Calculated properties

Compound; Space group; Theory; Cell parameter a [Å]; D_calc [g/cm^3]; Mean distance to the closest neighbouring atom [Å]; Shortest In–X distance (X in the first shell) [Å]; Longest In–X distance (X = first-shell neighbor) [Å]
cubic ordered In0.25Al0.75As; P-43m; PBE; 5.839; 4.132; 2.512; 2.637; 2.637